Calculated properties

With PBEsol, we obtain for C3 Li2 Sn2 [R3m, rhombohedral] (ε_biax = +1.6% in the (0001) plane, all other strains zero) an average nearest-neighbor distance of 2.174 Å, a shortest Li–neighbor distance in the first coordination shell of 2.166 Å and a longest Li bond length in the first coordination shell of 2.480 Å.
Calculations on ScFe6Ge6 [P6/mmm] (+0.75% shear strain between [1-100] and [11-20]) with PBE yield an average nearest-neighbor distance of 2.524 Å, a shortest Fe–neighbor distance in the first coordination shell of 2.486 Å and a longest Fe bond length in the first coordination shell of 2.650 Å.
With PBEsol, we obtain for C1 Si5 Sn2 [Cmm2, orthorhombic] (uniaxial strain ∥ [100]: -3%, transverse dimensions constant) an average nearest-neighbor distance of 2.171 Å, a shortest C–neighbor distance in the first coordination shell of 1.946 Å and a longest C bond length in the first coordination shell of 1.946 Å.
With PBEsol, we obtain for Hf4CN3 [R-3m] (+3% uniaxial strain along [0001], other dimensions held) an average nearest-neighbor distance of 2.270 Å, a shortest N–neighbor distance in the first coordination shell of 2.270 Å and a longest N bond length in the first coordination shell of 2.325 Å.
With PBE+D3(BJ), we obtain for Nb1 Se4 V1 [P-6m2, hexagonal] (ε_biax = +1.6% in the (0001) plane, all other strains zero) an average nearest-neighbor distance of 2.555 Å, a shortest Nb–neighbor distance in the first coordination shell of 2.593 Å and a longest Nb bond length in the first coordination shell of 2.593 Å.
With PBEsol, we obtain for Pb3 Si5 [Amm2, orthorhombic] (fixed Sn3Si5 cell) an average nearest-neighbor distance of 2.447 Å and a ⟨d⟩ from the Pb site to its 4 NNs of 2.656 Å.
With PBEsol, we obtain for W3Hf5Si6Ge2 [Pmm2] (on the lattice of W3Ti5Si6Ge2) an average nearest-neighbor distance of 2.574 Å and a ⟨d⟩ from the Hf site to its 12 NNs of 2.789 Å.
Calculations on Co1 Mn1 Ni2 [Pmmm, orthorhombic] (uniaxial strain ∥ [010]: +1.5%, transverse dimensions constant) with PBE yield an average nearest-neighbor distance of 2.486 Å, a shortest Co–neighbor distance in the first coordination shell of 2.525 Å and a longest Co bond length in the first coordination shell of 2.556 Å.
Calculations on In1 P1 (shear strain of +2.4% between the [110] and [001] directions) with PBEsol yield an average nearest-neighbor distance of 2.533 Å, a shortest In–neighbor distance in the first coordination shell of 2.533 Å and a longest In bond length in the first coordination shell of 2.551 Å.
With r2SCAN, we obtain for Nb1 Si4 Ti1 [C2/m, monoclinic] (ε_biax = +1.5% in the (001) plane, all other strains zero) an average nearest-neighbor distance of 2.509 Å, a shortest Si–neighbor distance in the first coordination shell of 2.363 Å and a longest Si bond length in the first coordination shell of 2.890 Å.
With PBEsol, we obtain for As2 Sb2 Zn4 Zr1 [P4/mmm, tetragonal] (ε_biax = +3% in the (001) plane, all other strains zero) an average nearest-neighbor distance of 2.696 Å, a shortest Zn–neighbor distance in the first coordination shell of 2.648 Å and a longest Zn bond length in the first coordination shell of 2.866 Å.
With PBEsol, we obtain for Cd1 Mg1 O4 Zn2 [Amm2, orthorhombic] (shear strain of +1.5% between the [001] and [010] directions) an average nearest-neighbor distance of 1.989 Å, a shortest Mg–neighbor distance in the first coordination shell of 1.978 Å and a longest Mg bond length in the first coordination shell of 2.023 Å.
With PBE, we obtain for SnGeSi10 [Cm] (+2.25% shear strain between [001] and [010]) an average nearest-neighbor distance of 2.380 Å, a shortest Sn–neighbor distance in the first coordination shell of 2.521 Å and a longest Sn bond length in the first coordination shell of 2.580 Å.
Calculations on an ultrathin sheet of Te2 Ti1 with PBE yield an average nearest-neighbor distance of 2.777 Å, a vertical distance between the top and bottom atoms of 3.497 Å, a lattice constant a of 3.739 Å, a unit-cell parameter b of 6.480 Å and a ⟨d⟩ from the Ti site to its 8 NNs of 3.019 Å.
Calculations on B2 AuCd [Pm-3m] (+1% biaxial strain in the (110) plane, other dimensions held) with r2SCAN yield an average nearest-neighbor distance of 2.918 Å, a shortest Au–neighbor distance in the first coordination shell of 2.918 Å and a longest Au bond length in the first coordination shell of 2.937 Å.
Calculations on hcp Fe [P6_3/mmc, hexagonal] (shear strain of +1.12% between the [1-100] and [11-20] directions) with LDA yield an average nearest-neighbor distance of 2.354 Å, a shortest Fe–neighbor distance in the first coordination shell of 2.354 Å and a longest Fe bond length in the first coordination shell of 2.418 Å.
Calculations on Al2 Sc1 [Fd-3m, cubic] (fixed ScCo2 cell) with PBEsol yield an average nearest-neighbor distance of 2.533 Å and a ⟨d⟩ from the Al site to its 6 NNs of 2.395 Å.
With PBE, we obtain for Cr1 N2 W1 [P3m1, trigonal] (fixed WMoN2 cell) an average nearest-neighbor distance of 1.992 Å and a ⟨d⟩ from the Cr site to its 4 NNs of 1.930 Å.
With PBE, we obtain for Na1 Nb1 S2 [P6_3/mmc, hexagonal] (ε_biax = -2.25% in the (0001) plane, all other strains zero) an average nearest-neighbor distance of 2.556 Å, a shortest Na–neighbor distance in the first coordination shell of 2.762 Å and a longest Na bond length in the first coordination shell of 2.762 Å.
With r2SCAN, we obtain for O6 Sr2 Ti1 Zr1 [P4/mmm, tetragonal] (fixed Sr2TiRuO6 cell) an average nearest-neighbor distance of 2.086 Å and a ⟨d⟩ from the Zr site to its 6 NNs of 2.000 Å.
Calculations on LiOH [P4/nmm] (+2% biaxial strain in the (001) plane, other dimensions held) with PBE+D3(BJ) yield an average nearest-neighbor distance of 1.302 Å, a shortest H–neighbor distance in the first coordination shell of 0.970 Å and a longest H bond length in the first coordination shell of 0.970 Å.
Calculations on Cs2 F1 H1 [R-3m, rhombohedral] (uniaxial strain ∥ [0001]: +2.4%, transverse dimensions constant) with PBE yield an average nearest-neighbor distance of 3.131 Å, a shortest F–neighbor distance in the first coordination shell of 3.106 Å and a longest F bond length in the first coordination shell of 3.106 Å.
With PBE, we obtain for cubic LaTiO3 (fixed InTiO3 cell) an average nearest-neighbor distance of 2.122 Å and a ⟨d⟩ from the La site to its 12 NNs of 2.771 Å.
With PBEsol, we obtain for an ultrathin sheet of Cr1 I3 an average nearest-neighbor distance of 2.690 Å, a vertical distance between the top and bottom atoms of 3.082 Å, a lattice constant a of 6.821 Å and a ⟨d⟩ from the I site to its 2 NNs of 2.690 Å.
With PBEsol, we obtain for Fe1 Mn1 Ni1 Pt1 [Pmmm, orthorhombic] (uniaxial strain ∥ [001]: +3%, transverse dimensions constant) an average nearest-neighbor distance of 2.581 Å, a shortest Pt–neighbor distance in the first coordination shell of 2.581 Å and a longest Pt bond length in the first coordination shell of 2.635 Å.
With PBEsol, we obtain for Ba1 Nb1 O3 [Pm-3m, cubic] (fixed EuNbO3 cell) an average nearest-neighbor distance of 2.168 Å and a ⟨d⟩ from the Ba site to its 12 NNs of 2.832 Å.
With LDA, we obtain for Bi1 O6 Pb2 Ta1 [P4/mmm, tetragonal] (fixed Ba2BiTaO6 cell) an average nearest-neighbor distance of 2.234 Å and a ⟨d⟩ from the Pb site to its 12 NNs of 3.008 Å.
With LDA, we obtain for InS [I4/mcm] (-2.25% uniaxial strain along [110], other dimensions held) an average nearest-neighbor distance of 2.650 Å, a shortest S–neighbor distance in the first coordination shell of 2.471 Å and a longest S bond length in the first coordination shell of 2.475 Å.
With PBEsol, we obtain for an ultrathin sheet of Pb1 S6 Ti1 V1 (fixed TiVSnS6 cell) an average nearest-neighbor distance of 2.360 Å, a vertical distance between the top and bottom atoms of 3.342 Å and a ⟨d⟩ from the Pb site to its 6 NNs of 2.705 Å.
Calculations on a sheet of Sn2Ge2P2IBr (+0.75% biaxial strain in its plane) with PBEsol yield an average nearest-neighbor distance of 2.601 Å, a vertical distance between the top and bottom atoms of 9.064 Å, a shortest P–neighbor distance in the first coordination shell of 2.388 Å and a longest P bond length in the first coordination shell of 2.695 Å.
Calculations on Ga3 In1 O6 [R3, rhombohedral] (uniaxial strain ∥ [0001]: +1.5%, transverse dimensions constant) with PBEsol yield an average nearest-neighbor distance of 1.963 Å, a shortest In–neighbor distance in the first coordination shell of 2.091 Å and a longest In bond length in the first coordination shell of 2.265 Å.
With PBE, we obtain for an ultrathin sheet of Mo3 S1 Se5 an average nearest-neighbor distance of 2.450 Å, a vertical distance between the top and bottom atoms of 3.489 Å, a lattice constant a of 5.764 Å and a ⟨d⟩ from the Mo site to its 6 NNs of 2.546 Å.